Within DFT-PBEsol, trigonal Cu2Zn10H (P-3m1, trigonal) is found to have a volume of 12.7 Å3/atom.